amorphous SiO2 with 4.1 OH per nm², reaction Hthd → thd* + H* (by O-H scission, opening one of the surface's Si-O bonds; Hthd = 2,2,6,6-tetramethyl-3,5-heptanedione (enol)), 1.45 nm² cell; r²SCAN+rVV10 (remark: one patch of a glass that a learned potential made; the slab has a lower form); Bader charge of the reacting Si atom at the transition state: 3.35 e; Bader charge of the reacting H atom at the transition state: 0.67 e